Simulation summary

orthorhombic Sc<sub>2</sub>Ni<sub>5</sub>Cu<sub>5</sub> (space group Pmmm), Hf on the Sc site (next to 10 Cu and 8 Ni), 1 out of 4 by MACE-MPA-0 (machine-learned potential) -> substitution energy E<sub>sub</sub> 0.30 eV
monoclinic Lu<sub>2</sub>ZnO<sub>4</sub> (space group C2/m), Al on the Zn site, 1 out of 4 by r²SCAN+D3(BJ) -> cell spin magnetic moment 1 μ_B, maximum atom-resolved spin moment 0.077 μ_B